First-principles data

DFT-r2SCAN predicts that the Zr-Mn-Os compound Zr3MnOs2 (space group P4/mmm) has a bulk modulus of 137 GPa.
DFT-r2SCAN predicts that monoclinic BaBiO3 (space group C2/m) has a bulk modulus of 119 GPa. Experiment gives BaBiO3 (C2/m) a bulk modulus of 157 GPa (high-pressure X-ray diffraction).